Computed values

Compound; System; Method; Remark; Solute segregation energy, referenced to a substitutional site in bulk Cu (negative values favour segregation) [eV]
sigma-5 (310)[001] symmetric tilt grain boundary in fcc Cu with Cr impurity; substituting on the most compressed Cu site, one solute atom per 0.81 nm²; r2SCAN; this method missed its lab check; 0.28